Calculated properties

compound, case, method, remark, result
surface reaction CHOH(ads) → CH(ads) + OH(ads) on CH3C-covered Ir(111) (5.8 CH3C per nm²), 1.03 nm² cell, harmonic transition-state theory on optB88-vdW//rev-vdW-DF2, the same calculation in rev-vdW-DF2 missed its lab check on clean surfaces' barriers, "decadic logarithm of the forward rate coefficient in s⁻¹ at 200 °C 6.6; decadic logarithm of the forward rate coefficient in s⁻¹ at 300 °C 7.7; decadic logarithm of the forward rate coefficient in s⁻¹ at 400 °C 8.5; log10 kb (s⁻¹ per site, unit coverages) at 300 °C 5.7"
dissociation step *MoO(C6H6) → *MoO + *C6H6 on the (321) facet of Mo, -, harmonic transition-state theory on RPBE//rev-vdW-DF2, "an adsorbate's ring lies on the surface, and has nearly left its metal; no saddle was found on the path", decadic logarithm of the forward rate coefficient in s⁻¹ at 200 °C 9.6; decadic logarithm of the forward rate coefficient in s⁻¹ at 300 °C 10.4; decadic logarithm of the forward rate coefficient in s⁻¹ at 400 °C 11.0